Calculated properties

polar orthorhombic (Pca21) ZrO2 with Ce on 12.5% of the cation sites, (111) film at -2% biaxial strain, one quasi-random Zr28Ce4O64 cell, single domain, axis 1 the long one and 3 along the polarization as counted from fluorite by LDA (remark: not checked against measurements) → piezoelectric constant d33,f of a clamped film (along its normal) -4.54 pm/V
O-deficient orthorhombic Pca2_1 Hf0.5Zr0.5O2 with uncompensated vacancies on 3.12% of the O sites, (111) thin film under -2% epitaxial strain, equal biaxial, one Hf16Zr16O62 SQS supercell, single-domain, Cartesian 1 along the longest lattice vector of the polar cell, 3 along +P with fluorite as the zero of polarization by PBEsol (remark: not checked against measurements) → piezoelectric constant d33,f of a clamped film (along its normal) -3.65 pm/V
wurtzite-type AlN with lutetium substituted on 16.7% of the cation sites, (0001) monodomain film, in-plane biaxial strain 0%, a single quasi-random Al40Lu8N48 configuration by LDA (remark: the same calculation in r2SCAN+rVV10 missed its lab check) → piezoelectric constant d33,f of a clamped film (along its normal) 7.25 pm/V
ZrO2 in the polar orthorhombic Pca2_1 phase, coherently strained (001) film, 0% biaxial, single ferroelectric domain, 1-axis long, 3-axis parallel to the fluorite-referenced polarization by r²SCAN (remark: not checked against measurements) → piezoelectric constant d33,f of a clamped film (along its normal) -3.91 pm/V
calcium- and hafnium-codoped wurtzite AlN, with 8.33% and 8.33% of cation sites occupied, respectively, (0001) monodomain film, in-plane biaxial strain +1%, a single quasi-random Al40Ca4Hf4N48 configuration by LDA (remark: the same calculation in r2SCAN+rVV10 missed its lab check) → piezoelectric constant d33,f of a clamped film (along its normal) 8.74 pm/V
wurtzite-type AlN with yttrium substituted on 8.33% of the cation sites, (0001) monodomain film, in-plane biaxial strain -3%, a single quasi-random Al44Y4N48 configuration by r2SCAN+rVV10 (remark: this method missed its lab check) → piezoelectric constant d33,f of a clamped film (along its normal) 2.84 pm/V
zinc- and zirconium-codoped wurtzite AlN, with 16.7% and 16.7% of cation sites occupied, respectively, (0001) monodomain film, in-plane biaxial strain 0%, a single quasi-random Al32Zn8Zr8N48 configuration by r²SCAN (remark: the same calculation in r2SCAN+rVV10 missed its lab check) → piezoelectric constant d33,f of a clamped film (along its normal) 7.56 pm/V
wurtzite-type ZnO with magnesium substituted on 16.7% of the cation sites, (0001) monodomain film, in-plane biaxial strain -1%, a single quasi-random Zn40Mg8O48 configuration by PBEsol (remark: the same calculation in r2SCAN+rVV10 missed its lab check) → piezoelectric constant d33,f of a clamped film (along its normal) 5.21 pm/V